Simulation summary

[r2SCAN] CaGeTe₂ [#123]: r²SCAN energy gap without spin-orbit interaction = 0.74 eV
[r2SCAN] CuRbS [#62]: r²SCAN energy gap without spin-orbit interaction = 1.93 eV